DFT results

At the PBE0-D3(BJ)//ωB97X-D3(BJ) level, the reactant complex of the gas-phase reaction Al(CH3CH(CH3)O)(CH3)2 + HOSiH2OSiH2OH → Al(OSiH2OSiH2OH)(CH3CH(CH3)O)(CH3) + CH4 (singlet; path: direct proton transfer from the second OH; second reactant: a molecular model of a pair of neighbouring silanols; surface modeled: silica) (remark: not checked against measurements) shows an enthalpy relative to the separated reactants at 298 K of -123.8 kJ/mol.
At the r2SCAN meta-GGA level, a Zn atom (bonded to 4 O at 1.89 to 2.01 Å) in amorphous In-Ga-Zn oxide (In:Ga:Zn = 1:1:2) (defect-free, quenched sample 3) (remark: such values missed their lab check; a learned potential made the glass) shows a C_Q(⁶⁷Zn) of 18.3 MHz and an asymmetry parameter η of the electric field gradient tensor of 0.88.
According to DLPNO-CCSD(T)/CBS//B3LYP-D4 plus ωB97M-V/SMD solvation, the aqueous cleavage of the Si-H bond of Si(OSiH3)(SiH3)(OH)-H (a cluster model of silicon with oxygen) by water (associative mechanism in pure water, 3 extra explicit H2O, alternative to the lowest-energy path found) (remark: this method missed its lab check) has an effective activation Gibbs energy at 25 °C (maximum rise above the lowest preceding minimum, reactants included) of 107.7 kJ/mol.
According to r2SCAN meta-GGA, interfacial Ti in the Cu(111)/N-TiN(111) coincidence interface (N-terminated TiN) (solute occupying the most compressed Cu site, one per 0.66 nm², surface cells matched 4:3, rotated by 30°, TiN strained -2.4% and -2.4%) (remark: not checked against measurements; an idealized interface, with no sites tried inside the TiN; the two sides sheared, so it depends on the coverage) has a segregation energy from substitutional solution in bulk copper (negative when the solute is bound) of -0.11 eV.
According to HSE06 on r²SCAN geometries, an O atom (bonded to 1 Ga and 2 Zn; 3.41 Å from the defect) at an O vacancy (charge 0; the missing O was bonded to 1 In and 2 Ga; nearest metals In at 1.5 Å, Ga at 1.7 Å, Ga at 2.8 Å, Zn at 3.2 Å and Zn at 3.3 Å) in amorphous In-Ga-Zn-O (In:Ga:Zn = 2:1:1) (remark: such values missed their lab check; a learned potential made the glass) has an oxygen-17 quadrupolar coupling C_Q of 4.92 MHz.
According to r²SCAN-D4//ωB97X-D3(BJ), gaseous ZnF(OH) (name: fluoro(hydroxo)zinc) (remark: not checked against measurements) has an IE_v of 11.25 eV, an adiabatic ionization energy of 11.22 eV, a vertical electron affinity (VEA) of 0.22 eV, an electron affinity E(optimized neutral) − E(optimized anion) of 0.61 eV and a vertical detachment energy of the anion of 2.02 eV.
According to RPBE, the fcc Ir(001) / 3.4 O atoms per nm² / fcc Ir(001) junction (listed from the bottom up, close-packed rows parallel) (remark: the same calculation in r2SCAN missed its lab check; an idealized interface; the parted faces rebuild) has a separation energy per unit area at the weakest plane of 3.73 J m-2.
According to r2SCAN meta-GGA, a substitutional fluorine impurity at the sulfur site in zincblende CdS has a Bader charge of the F atom in charge state +1 of -0.79 e.
At the rev-vdW-DF2//r²SCAN+rVV10 level, HCl adsorbed on bare monoclinic HfO2(001) (coverage 0.95 per nm², reacted: split into Cl (on Hf) and H (on O), 1 Cl-H bond opened) (remark: not checked against measurements; the surface is metastable, as it has a lower form) shows a ΔE_ads, reactive, from the gas phase (exothermic < 0) of -2.66 eV.
At the HSE06 hybrid DFT level, a vacancy of Al in α-Al2O3 (R-3c) (charge -1, spin 1, about C1 symmetry, nucleus: O with 3 Al at 1.77 to 1.84 Å, 3.12 Å from the atom with the most spin) (remark: the sign means little, as η is near 1) shows a ¹⁷O quadrupolar coupling constant CQ of -1.86 MHz and a ηQ of 0.93.
According to HISS, V_O with 2 added F near the a-Al₂O₃/a-InGaZnO₄ interface (1.2 Å into the a-Al₂O₃ from interface 1) (remark: one site in one model; shallow levels aren't counted) has an only stable charge state within the gap of amorphous InGaZnO₄ of 0.00 e.
According to scalar-relativistic r²SCAN, an isolated pair of neutral He and Ba atoms (lowest electronic state found, the interaction energy over the bare nuclei's repulsion) (remark: not checked against measurements) has a screening function at r = 0.35 Å of 0.146, a screening function at r = 0.4 Å of 0.121, a screening function at r = 0.45 Å of 0.102, a screening function at r = 0.5 Å of 0.0873, a screening function at r = 0.6 Å of 0.0640 and a screening function at r = 0.7 Å of 0.0468.